Simulation summary

r2SCAN molecular dynamics run on clean Pt(110) surface, recoil ejection of Pt from the surface, outermost Pt atom (7 Pt–Pt bonds to the surface) given a recoil energy of 6.973 eV along the outward normal, 0.87 nm² cell, 0 K, single trajectory finished: normal kinetic energy of the Pt atom at 236.06 fs = 0.50 eV, normal kinetic energy of the Pt atom at 314.06 fs = 0.29 eV